DFT results

tetragonal BiOI (001)/cubic ZnAl$_2$O$_4$ (100) interface / r²SCAN+rVV10 / closest atomic contact across the interface: 2.88 Å / interfacial dipole shift: -0.992 eV
tetragonal LaCuOS (001)/orthorhombic SrBi$_2$Ta$_2$O$_9$ (100) interface / r²SCAN+rVV10 / closest atomic contact across the interface: 1.95 Å
cubic Fe (100)/rhombohedral CuAlO$_2$ (01$\bar{1}$2) interface / r²SCAN+rVV10 / closest atomic contact across the interface: 2.00 Å / interfacial dipole shift: 0.352 eV
orthorhombic Ni$_2$Si (100)/rhombohedral BaSiF$_6$ (10$\bar{1}$0) interface / r²SCAN+rVV10 / closest atomic contact across the interface: 2.12 Å / interfacial dipole shift: 0.983 eV
R-3m PtCoO2(0001) on Cmcm CaPtO3(110) / r²SCAN+rVV10 / closest atomic contact across the interface: 1.94 Å / interfacial dipole shift: -0.141 eV
cubic Nb (111)/rhombohedral RbYS$_2$ (0001) interface / r²SCAN+rVV10 / closest atomic contact across the interface: 3.71 Å / interfacial dipole shift: 2.06 eV
Pm-3m SrTiO3(100) on Cmc21 SrBi2Ta2O9(100) / r²SCAN+rVV10 / closest atomic contact across the interface: 1.94 Å / interfacial dipole shift: -1.34 eV
Fm-3m Au(111) on Fd-3m ZnRh2O4(111) / r²SCAN+rVV10 / closest atomic contact across the interface: 2.46 Å / interfacial dipole shift: 0.828 eV
orthorhombic LaRh (010)/cubic BaSnO$_3$ (100) interface, lattice match 3 / r²SCAN+rVV10 / closest atomic contact across the interface: 2.58 Å / interfacial dipole shift: -0.845 eV
cubic Nb (110)/cubic CaF$_2$ (111) interface / r²SCAN+rVV10 / closest atomic contact across the interface: 2.29 Å / interfacial dipole shift: 1.75 eV
cubic LaAlO$_3$ (110)/rhombohedral BiAlO$_3$ (11$\bar{2}$0) interface / r²SCAN+rVV10 / closest atomic contact across the interface: 1.92 Å
trigonal MgO$_2$H$_2$ (0001)/cubic Si (100) interface, lattice match 2 / r²SCAN+rVV10 / closest atomic contact across the interface: 2.53 Å / interfacial dipole shift: -0.632 eV
orthorhombic ZrGe$_2$ (010)/cubic SrS (100) interface / r²SCAN+rVV10 / closest atomic contact across the interface: 2.47 Å / interfacial dipole shift: 1.61 eV
cubic FeRh (100)/cubic CdTe (100) interface / r²SCAN+rVV10 / closest atomic contact across the interface: 2.58 Å / interfacial dipole shift: 0.207 eV
cubic Cu (100)/tetragonal SnF$_4$ (001) interface, lattice match 2 / r²SCAN+rVV10 / closest atomic contact across the interface: 2.05 Å / interfacial dipole shift: -2.39 eV
hexagonal Co (10$\bar{1}$0)/cubic BeTe (110) interface / r²SCAN+rVV10 / closest atomic contact across the interface: 2.20 Å / interfacial dipole shift: 0.565 eV